Computed values

Ti4V2C3N3 (P3m1), O substituting for N (site 2 of 3), 11.1% O; r2SCAN; DOS within ~0.4 eV of EF 0.409 states/eV per atom
trigonal YGaGe (No. 156), neutral Ga_Ge center, 24 atoms per supercell; PBEsol; DOS within ~0.4 eV of EF 0.226 states/eV per atom
cubic MgCu5 (No. 216); AM05; DOS within ~0.4 eV of EF 0.340 states/eV per atom
trigonal Ti5NbC2N4 (No. 156); r2SCAN; DOS within ~0.4 eV of EF 0.333 states/eV per atom
hexagonal CaPd2Sn (No. 194), Pb_Sn center, site fraction 1/8; v2-sregTM; DOS within ~0.4 eV of EF 0.508 states/eV per atom
cubic V2CrMn (No. 225), neutral Vac_V center, 32 atoms per supercell; PBEsol; DOS within ~0.4 eV of EF 0.875 states/eV per atom
Hf2PSe (R3m), As substituting for P, 25% As; rSCAN; DOS within ~0.4 eV of EF 0.559 states/eV per atom
monoclinic Ag10In3SnSb2 (No. 6), neutral V_In center (next to 12 Ag), 32 atoms per supercell; r2SCAN (remark: doubtful: a label or description may not fit the structure that was computed); DOS within ~0.4 eV of EF 0.301 states/eV per atom
tetragonal SrPtGa6 (No. 123), neutral V_Pt center, 32 atoms per supercell; WC; DOS within ~0.4 eV of EF 0.301 states/eV per atom
rhombohedral CrSnO2 (No. 166); PBEsol; DOS within ~0.4 eV of EF 0.178 states/eV per atom; spin polarization near the Fermi level 29.74 %; largest on-site spin moment 2.554 Bohr magnetons
hexagonal Ca2Zn2SiGe (No. 187), neutral V_Ge center, 24 atoms per supercell; PBEsol; DOS within ~0.4 eV of EF 0.357 states/eV per atom
orthorhombic WMo3Cu2Al10 (No. 65); r2SCAN+SOC; DOS within ~0.4 eV of EF 0.131 states/eV per atom
hexagonal Zr2V3Ru (No. 194), Ti_Zr center, site fraction 1/12; PBEsol; DOS within ~0.4 eV of EF 1.035 states/eV per atom
tetragonal Ir2PtCuAl8 (No. 89), neutral Pt_Ir center (next to 8 Al and 2 Cu), 24 atoms per supercell; SCAN; DOS within ~0.4 eV of EF 0.401 states/eV per atom
triclinic Ir8SiO15 (No. 1), dopants on mutually distant sites; LDA; DOS within ~0.4 eV of EF 0.570 states/eV per atom
tetragonal AgGa6 (No. 123), neutral V_Ga center (8-fold site), 28 atoms per supercell; EV93; DOS within ~0.4 eV of EF 0.384 states/eV per atom
orthorhombic Hf3NbCN2 (No. 44), neutral V_Hf center (site 2 of 3), 35 atoms per supercell; r2SCAN; DOS within ~0.4 eV of EF 0.411 states/eV per atom
Hf3ScZn2Al6 (R3m); PBEsol; DOS within ~0.4 eV of EF 0.546 states/eV per atom; ΔH_mix relative to Sc2ZnAl3 (R-3m) and Hf2ZnAl3 (R-3m) 10.96 meV per atom
gamma-Nb4N3 (I4/mmm); r2SCAN; DOS within ~0.4 eV of EF 0.376 states/eV per atom
cubic Sr2RuNbO6 (No. 225), Pd_Ru center, site fraction 1/4; mBEEF; DOS within ~0.4 eV of EF 0.249 states/eV per atom
PdCu4 (C2/m), neutral Pd vacancy, 30-atom cell; r2SCAN; DOS within ~0.4 eV of EF 0.304 states/eV per atom
Mg2CdY3PtCu2 (Amm2); LDA; DOS within ~0.4 eV of EF 0.860 states/eV per atom
α-TiAu, Ni_Ti center, site fraction 1/16; HSE06; DOS within ~0.4 eV of EF 0.442 states/eV per atom
orthorhombic Nb4VC2N3 (No. 38), neutral Vac_V center, 50 atoms per supercell; r2SCAN+SOC; DOS within ~0.4 eV of EF 0.442 states/eV per atom